{"formula": "Ga₂O₃ glass", "case": "reaction Ga-O + HF → Ga-F + H-O of one molecule with one Ga-O bond, unreacted molecule adjacent to a 1.84 Å bond picked for a low-energy TS, target Ga 4-fold coordinated by O, leaving O 3-fold by Ga at 94° and 118° to the bond", "xc": "r2SCAN+rVV10", "remark": "a learned potential made the glass", "interatomic distance from the attacked Ga center to the leaving-group O [Å]": 1.87, "distance from the molecule-derived F to the attacked Ga site [Å]": 3.17, "r(F_mol···H_transferred) [Å]": 1.02, "leaving O–transferred H separation [Å]": 1.40}
{"formula": "non-crystalline In–Ga–Zn oxide with [In]:[Ga]:[Zn] = 2:3:1", "case": "metal with a share of the trapped electrons at interstitial H (charge -1; with two electrons trapped on metals)", "xc": "LAK ΔSCF on r2SCAN geometries", "remark": "not checked against measurements; a learned potential made the glass; some sites may ionize in a larger cell; some sites include a lasting rearrangement of the glass; most sites are probably less stable than at charge +1", "Zn 2p binding energy shift scatter (1σ, 4 sites where the selected atom is Zn) [eV]": 0.42}
{"formula": "theta-alumina", "sg": "C2/m, monoclinic", "case": "F replacing O adjacent to the H interstitial, charge -1, spin 1/2, on the O site with 3 Al at a mean 1.83 Å, about C1 symmetry, nucleus: Al with 3 O at 1.76 to 1.80 Å and 1 F at 1.93 Å, with the most spin", "xc": "PBEsol on HSE06 geometries", "remark": "this charge is never the stable one; the isotropic part lacks core polarization", "isotropic hyperfine parameter a for ²⁷Al [MHz]": 613, "²⁷Al dipolar hyperfine coupling b (A_∥ = a_iso + 2b) [MHz]": 23.3}
{"formula": "CH₃CHI adsorbed on (111)-oriented iridium after prior adsorption of 1.9 C₅H₅ groups per nm²", "case": "A = 1.61 nm²", "xc": "rev-vdW-DF2", "remark": "this method missed its lab check on clean surfaces; the layer has a lower arrangement that the search missed", "formation energy relative to CH₄(g), HI(g) and H₂(g) [eV]": 0.64}
{"formula": "S_Ir at the Σ5 (310)[001] STGB of CsCl-type IrAl", "case": "solute on the Ir site 1.3 Å away from the interface plane, boundary area of 0.85 nm² per solute atom", "xc": "DFT-r2SCAN", "remark": "not checked against measurements; the solute relaxes over 1 Å off that site", "segregation energy relative to a substitutional site in bulk IrAl (negative = favorable segregation) [eV]": -1.75}
{"formula": "amorphous InZnO_x (In/Zn = 5/1)", "case": "In atom (bonded to 6 O; 2.61 Å from the defect) (the lower in coupling of 2 such) at interstitial H (charge -1; as a hydroxyl; nearest metals Zn at 2.5 Å, In at 2.6 Å, In at 2.6 Å, In at 2.7 Å and In at 3.1 Å)", "xc": "HSE06 on r2SCAN geometries", "remark": "such values missed their lab check, which had only other elements; a learned potential made the glass; it may ionize in a larger cell; metals trap two of the electrons, and in HSE06 such forms are almost never as stable as charge +1; includes a lasting rearrangement of the glass", "C_Q (e²qQ/h) of ¹¹⁵In [MHz]": -328}
{"formula": "diamond (carbon)", "case": "Cu interstitial, 1 × 10²⁰ cm⁻³ neutral defects, each with 1 unpaired spin", "xc": "PBEsol (partly with r2SCAN force constants) + T-matrix and Boltzmann transport", "remark": "the same calculation in r2SCAN missed its lab check; leaves out scattering by the defect's spin or reorientation; rough, as its electronic state depends on the k-points; the force constants are rough", "lattice thermal conductivity reduction at room temperature [%]": 86, "excess thermal resistivity at room temperature [m K/kW]": 2.7}
{"formula": "OH-terminated α-cristobalite SiO₂(101) with 4.9 OH nm⁻² as single silanols", "case": "reaction O-Ta(NMe2)4* + N2H4 → O-Ta(NMe2)3(NHNH2)* + HNMe2 (co-reactant's ligand exchange; following O-H* + Ta(NMe2)5 → O-Ta(NMe2)4* + HNMe2; the grafted Ta is bonded to one O of the surface), simulation cell of area 1.63 nm²", "xc": "HSE06-D3(BJ)//r2SCAN+rVV10", "remark": "r2SCAN+rVV10 missed its lab check on barriers; a barrierless path may exist; a higher saddle may lie on the way; the saddle covers only a later part of the step; the saddle covers only part of the step", "reverse activation energy relative to the adsorbed products [eV]": 0.10}
{"formula": "substitutional magnesium defect (Mg_In) near the interface of bixbyite In₂O₃(001) capped with amorphous Al₂O₃", "case": "3.8 Å deep in bixbyite-phase In₂O₃, relative to interface 1", "xc": "TASK", "remark": "one site in one model; a metastable level in HSE06; involves a charge at which the stack's own anions bond to each other; the same calculation in HSE06 missed its lab check", "E(+1/0) − E_V in bixbyite In₂O₃ [eV]": 0.14}
{"formula": "fluorinated wurtzite ZnO(10-10), with 11.9 F per nm²", "case": "ligand transfer F* + In(CH3)3 → CH3* + InF(CH3)2, which hands CH3 to a top Zn atom (originally bonded to 4 F and 1 O), 1.34 nm² cell", "xc": "HSE06-D3(BJ)//r2SCAN+rVV10", "remark": "not checked against measurements; the surface is metastable, as it has a lower form", "energy of the deepest minimum found relative to the separated reactants [eV]": -1.70, "energy change from the most tightly bound state found to the separated products [eV]": 2.03}
{"formula": "Zn_Hf near the a-HfO₂/a-InGaZn₄O₇ interface", "case": "within a-HfO₂, 1.1 Å beyond interface 2, first shell of 6 O", "xc": "DFT-HSE06", "remark": "one site in one model", "spin-only total magnetic moment of the supercell, charge state -1 [Bohr magnetons]": 1, "closest-neighbor bond length of the Zn atom, to O, charge state -1 [Å]": 1.902, "IAO partial charge on Zn (charge state -1) [e]": 1.50, "maximum on-site spin moment from Hirshfeld partitioning, on O, charge state -1 [Bohr magnetons]": 0.65}
{"formula": "amorphous Y2O3", "case": "one He atom, at one cell's bottleneck, in a ring of 3 Y and 3 O atoms, centred 1.93 Å from the nearest atom of the undisturbed glass, closest contact He to O 2.12 Å", "xc": "r2SCAN+rVV10", "remark": "a learned potential made the glass", "jump distance [Å]": 6.6, "maximum net displacement of a glass atom in the jump over the barrier [Å]": 0.2, "diffusion barrier of that individual hop from its less stable site, with coarser settings [eV]": 0.94, "diffusion barrier of that individual hop from its more stable site, with coarser settings [eV]": 1.14}